First-principles data

dissociation of RuCl3(OH)⁺ into RuCl3 and OH⁺ in the gas phase by ωB97M-V//ωB97X-D3(BJ) (remark: not checked against measurements) → dissociation energy at 0 K 5.93 eV
amorphous InGaZnO4 quenched at 270 K/ps, O atom (bonded to 1 In, 1 Ga and 1 Zn; 3.43 Å from the defect) at an O vacancy holding one H (charge -1; as H on metal; the missing O was bonded to 1 In, 1 Ga and 2 Zn; nearest metals Ga at 1.9 Å, Zn at 2.1 Å, In at 2.3 Å, Ga at 2.4 Å and Zn at 2.5 Å) by HSE06 on r2SCAN geometries (remark: such values missed their lab check; a learned potential made the glass; metals trap two of the electrons, and in HSE06 such forms are almost never as stable as charge +1) → quadrupole coupling C_Q of ¹⁷O 5.41 MHz
4H-carborundum, carbon-site calcium (Ca_C), site 2b, first shell 4 × Si at 1.88 Å on average, in the dopant's best-case growth limit, with Ca at -0.63 eV and C at -0.03 eV versus their elemental reference phases by r2SCAN with HSE06 band edges (remark: not converged with the cell's size; not checked against measurements) → formation energy with Fermi level at valence band top (charge +2) 7.52 eV, formation energy with Fermi level at valence band top (charge +1) 9.19 eV, formation energy with Fermi level at valence band top (charge 0) 11.36 eV, formation energy with Fermi level at valence band top (charge -1) 13.80 eV, formation energy with Fermi level at valence band top (charge -2) 16.93 eV, formation energy with Fermi level in mid gap 10.66 eV
titanium(III) nitride (space group Fm-3m, cubic), vacancy-mediated migration of zinc, substituting for N, as a complex with a vacant N site by r2SCAN (remark: not checked against measurements) → solute-vacancy binding energy (positive if they attract) 0.03 eV
amorphous In-Ga-Zn-O (In:Ga:Zn = 2:1:1), O atom (bonded to 2 In and 1 Ga at 1.83 to 2.15 Å), no defects, quench #6 by LAK on r2SCAN geometries (remark: such values missed their lab check; a learned potential made the glass) → quadrupole coupling C_Q of ¹⁷O 3.73 MHz
bare Rh(111), reaction AlCl3 → AlCl2* + Cl* (dissociative adsorption), 0.99 nm² cell by r2SCAN+rVV10 (remark: this method missed its lab check on barriers; r2SCAN+rVV10's magnetism here may be an artefact) → activation barrier (from the adsorbed state) 0.09 eV, transition-state energy (relative to the separated reactants) -2.41 eV, reverse barrier 0.19 eV
reaction CH2NH* → CH2* + NH* on Mo/Si-terminated tetragonal MoSi2(110) by harmonic transition-state theory on r2SCAN+rVV10//rev-vdW-DF2 (remark: the same calculation in rev-vdW-DF2 missed its lab check on barriers) → log10 of the forward rate constant in s⁻¹ (200 °C) -2.4, log10 of the forward rate constant in s⁻¹ (300 °C) 0.4, log10 of the forward rate constant in s⁻¹ (400 °C) 2.5, log10 of the backward rate constant in s⁻¹ (300 °C, per site at unit coverages) -6.7, log10 of the reaction probability per collision from the gas (300 °C) 0.0
Si(100)-(2×1) with coadsorbed NH2 and H (one pair per dimer, all NH2 along one edge of the dimer row), band of the symmetric N-H stretch of NH2 bonded to Hf and Si (one mode per cell) at the reacting site after the step N-H* + HfCl4 → N-HfCl3* + HCl, 1.2 nm² supercell by r2SCAN+rVV10 (remark: the product may have lower forms) → mean length of the stretching bonds 1.020 Å, Cartesian force constant between the bond's two atoms (along the bond) 39.2 eV/Å²
Ga:Hf0.5Zr0.5O2 in the antipolar Pbca phase, 6.25 cation% Ga, with compensating V_O on 1.56% of O sites, epitaxially strained to the (111) plane of the polar phase at -1% biaxial strain, in its own lowest-energy orientation, single Hf15Zr15Ga2O63 SQS by HSE06 on r2SCAN+rVV10 geometries (remark: not checked against measurements) → calculated band gap (counting any defect levels) 5.15 eV
6-atom Ni cluster on clean beta-phase Si3N4(0001), lowest-energy isomer identified, without surface reaction by rev-vdW-DF2 (remark: the same calculation in r2SCAN+rVV10 missed its lab check; the surface is metastable, as it has a lower form) → binding energy per atom against isolated adatoms (positive if bound) 0.00 eV, energy to detach one atom as an isolated adatom -0.10 eV, energy per atom relative to the bulk metal 0.35 eV, energy to split into adsorbed clusters of 4 and 2 atoms -0.31 eV, energy to split into adsorbed clusters of 3 and 3 atoms -0.33 eV
Cl atom adsorbed on the clean Ru(0001) surface, areal density of adsorbates: 0.99 nm⁻² by RPBE → shortest bond from adsorbate Cl to surface Ru 2.51 Å
H2/Ir(111) (methylcyclopentadienyl precoverage 1.2 nm⁻²), 1.61 nm² surface supercell by RPBE//rev-vdW-DF2 (remark: the same calculation in rev-vdW-DF2 missed its lab check on clean surfaces) → adsorption energy (negative if bound) 0.02 eV